Within HSE, perovskite calcium manganate (Pnma) is found to have a net magnetic moment μ of 0.00 μ_B/atom.
Within r²SCAN, monoclinic InAsTe3 (P21/m) is found to have a lowest E_f (antisite pair) of -0.10 eV.
Within r²SCAN+rVV10, orthorhombic ScTeSe (Cmcm) is found to have a formation energy per atom of -1.43 eV atom⁻¹.
Within r²SCAN, rhombohedral CsEr6CI12 (R-3) is found to have a ρ_calc of 6.00 g/cm³ and an energy relative to competing phases of 6 meV per atom.
Within HSE, tetragonal YAg16In7B8S32 (I-4) is found to have a formation energy per atom of -0.49 eV atom⁻¹.
tetragonal LiSiBO4 (I-4) was studied in HSE, where its bulk modulus K at the HSE06 level equals 102 GPa, its G_HSE06 equals 78 GPa and its modulus of elasticity (HSE06) equals 186 GPa.
the monoclinic Pd6PtIn (112) surface (C2/m) was studied in r²SCAN, where its electron work function equals 5.08 eV.
tetragonal Ti5Al11 (P4mm) was studied in r²SCAN, where its net magnetic moment μ equals 0.00 μ_B/atom.